Calculated properties

According to r2SCAN+rVV10, LiScSe2 (R-3m) has a volume of 20.4 Å³ per atom.
At the r2SCAN level, ScNiAs (Pnma) shows a volume of 15.2 Å³ per atom.